formula; symmetry; case; functional; remark; result
clean β-Ga2O3(010) surface; -; "surface O atom (bonded to 2 Ga, and to Zn of the adsorbate; 0.1 Å below the adsorbate-free surface's top heavy atom) beside reacted ZnEt2 (split into C2H5Zn (on Ga and O) and C2H5 (on Ga)), at a coverage of 0.73/nm²"; PBEsol ΔSCF on r2SCAN+rVV10 geometries; "its lab check passed, but had no case like this; the surface is metastable, as it has a lower form; other products may be lower"; "O 1s BE (vs. E_vac of the adsorbate-free surface, one-point calibration to experiment) 536.58 eV; O 1s binding energy shift relative to the substrate peak 0.15 eV"
(0001) surface of ruthenium with every fcc hollow occupied by one hydrogen atom; -; "C atom (in C16H40N4Ta, which has no bond to the surface; bonded to N and 3 C) of reacted Ta(NtBu)(NEt2)3 (turned into C16H40N4Ta (with H from the slab, with no bond to the surface)), at a coverage of 0.63/nm²"; RPBE ΔSCF on r2SCAN+rVV10 geometries; "not checked against measurements; other products may be lower; the hole is probably overscreened in this small cell; a charge-transfer final state, so the main line may lie higher"; core-level C 1s binding-energy shift (relative to C bonded to N and 3 C in gaseous Ta(NtBu)(NEt2)3, after adding the adsorbate-free surface's work function) 1.63 eV
Si2H6 on the Si/Ti-terminated (0001) surface of Ti5Si3; -; -; r2SCAN+rVV10//rev-vdW-DF2; "the same calculation in rev-vdW-DF2 missed its lab check; run without spin, with rev-vdW-DF2's change with spin added; the program warned about an electronic state"; "energy of adsorption (negative = exothermic) -2.66 eV; reaction energy of formation from gaseous SiH4 and gaseous H2 -2.54 eV"
wurtzite aluminum nitride; P63mc; O–Zn complex (ON–ZnAl), charge +1, spin 1/2, about Cs symmetry, nucleus: Al with 4 N at 1.87 to 1.91 Å, 1.91 Å from the atom with the most spin, mean of 2 alike; r2SCAN on HSE06 geometries; -; "²⁷Al CQ 4.01 MHz; integrated spin magnetization in the atom's Voronoi volume -0.003 electrons"
shorted metal-ferroelectric-metal structure of Pca2_1 Hf0.5Zr0.5O2(001) with Pd(110) as top and bottom electrodes; -; thickness = 8 cation planes, ordered alloy configuration, misfit strain applied to the fcc Pd electrodes, abrupt interfaces and a single domain assumed, polarization w.r.t. nonpolar cubic fluorite; TASK on r2SCAN+rVV10 geometries; "the same calculation in r2SCAN+rVV10 missed its lab check; an electrode reconstructed; includes any change in the interface's bonding"; n-type Schottky barrier for P away from the electrode relative to P toward it -0.50 eV
wurtzite gallium nitride; P63mc; Cd–Si complex (CdGa–SiGa), charge 0, atom: N with 1 Si at 1.73 Å, 2 Ga at 1.95 to 1.96 Å and 1 Cd at 2.23 Å, 1.7 Å from the defect; PBEsol ΔSCF on r2SCAN geometries; such values missed their lab check; N 1s BE shift vs. pristine crystal -0.08 eV
amorphous HfO2 with 6.7 OH groups per square nanometer; -; "reaction O-AlMe2* + H2O → O-AlMe(OH)* + CH4 (co-reactant's ligand exchange; following O-H* + AlMe3 → O-AlMe2* + CH4; the grafted Al is bonded to one O and one OH of the surface), periodic surface cell, 1.19 nm²"; ωB97M-V//r2SCAN+rVV10; "r2SCAN+rVV10 missed its lab check on barriers; a higher saddle may lie on the way; one patch of a glass that a learned potential made; the barrier may be largely the molecule's release from another site"; "forward barrier, highest climb from a minimum to a saddle point 1.03 eV; saddle-point energy relative to the separated reactants 0.30 eV; overall barrier height, largest energy difference between any state and a later, higher one, counting desorption 1.03 eV"
rhombohedral bismuth selenide; R-3m; Pt interstitial (Pt_{i}); DD-RSH-CAM; "a lower state may be missing; spin-orbit coupling matters here, and is left out; less sure for a partly filled d or f shell; this method missed its lab check"; "trap level Et − Ev (2+/0) 0.35 eV; trap depth Ec − Et (2+/0) 0.40 eV"